Simulation summary

* CdBr2(0001) [4H polytype] on top of CuGaSe2(101): r²SCAN+rVV10 with HSE06 band edges valence-band offset (CdBr2 minus CuGaSe2) -2.30 eV, conduction-band offset (CdBr2 minus CuGaSe2) 0.222 eV
* ErAs(100)/CaSe(100) interface: r²SCAN+rVV10 (remark: this method failed a lab check: work of separation) work of separation per unit area 1.43 J/m^2